Simulation summary

Compound & Symmetry & System & Method & Remark & Result \\
\hline
Sn$_{5}$InAu$_{4}$ & C2/m & - & r2SCAN & - & average DOS within approximately ±0.4 eV of the Fermi level 0.367 states/eV per atom \\
MoTa$_{3}$ & Pmma & (100) surface plane, 9.2 Å thick film & vdW-DF-cx & doubtful: it includes the strain energy of another functional's geometry & surface formation energy 3.02 J/m2 \\
TiAuAl & F-43m & Sc substituting for Ti, 1 in 8 & mBJ & - & net spin magnetisation per cell 1 μ_B; maximum spin magnetic moment on a single atom 0.096 μ_B \\
MgRb$_{2}$HF$_{3}$ & Immm & (100) surface plane, 8.1 Å thick film & HSE06 & - & ionisation energy 5.09 eV \\
MoCaO$_{3}$ & Pnma & Ta substituting for Mo (Ta$_{Mo}$), 1 out of 8 & r2SCAN+SOC & - & average DOS within approximately ±0.4 eV of the Fermi level 0.460 states/eV per atom \\
FeV$_{3}$ & Pm$\bar{3}$n & Cr substituting for Fe (Cr$_{Fe}$), 1 out of 8 & OFR2 & doubtful: it includes the strain energy of another functional's geometry & substitution energy 0.78 eV \\
NiCo$_{2}$Fe$_{3}$ & P4mm & (110) surface plane, 3.5 Å thick film & PBEsol+DMFT & - & largest paramagnetic-state d-shell local moment at long times 2.615 μ_B; largest equal-time local magnetic moment of any d shell 2.801 μ_B \\
WCr$_{3}$Ag$_{2}$Sc$_{2}$O$_{16}$ & P$\bar{4}$m2 & - & MS0 & doubtful: it includes the strain energy of another functional's geometry & enthalpy of mixing ΔH$_{mix}$ from the I$\bar{4}$m2 end members ScAgCr$_{2}$O$_{8}$ and ScAgW$_{2}$O$_{8}$ -18.90 meV/atom \\
Mo$_{2}$NbVO$_{10}$ & P4mm & neutral O vacancy (Vac$_{O}$) (next to 1 Mo and 1 V), 28-atom supercell & r2SCAN & - & avg. 1NN radial relaxation around the defect (+ outward, − inward) -0.279 Å; maximum change in position of a host atom 2.103 Å \\
CaCrF5 & C2/c & In substituting for Ca, 1 in 4 & r2SCAN+rVV10 & - & net spin magnetisation per cell 13 μ_B; maximum spin magnetic moment on a single atom 2.595 μ_B \\
Ru$_{2}$TaMg & Fm$\bar{3}$m & - & LAK & - & average DOS within approximately ±0.4 eV of the Fermi level 0.699 states/eV per atom \\
MgZn6O7 & Imm2 & - & HSE06 & - & calculated maximum bandgap in the neighbourhood of the Fermi energy 2.660 eV; calculated highest occupied to lowest unoccupied eigenvalue gap 2.660 eV \\